Simulation summary

HfCoZn (Cmcm) | PBEsol | bulk elastic modulus 164 GPa
Cs2SeF2Br2Cl2 (Fmmm) | PET-MAD-S 1.6 (machine-learned potential) | volume per atom 30.4 Å³ per atom
9R-barium ruthenate | r2SCAN+SOC (remark: doubtful: the average over energy may be far from the value at the Fermi level itself, and can even change the other way) | electronic density of states near the Fermi level (within about 0.4 eV) 0.581 states/eV per atom
GeSi7 (Cm) | GFN1-xTB (tight binding) (remark: without LO-TO splitting) | ω_max(Γ) 442 cm^-1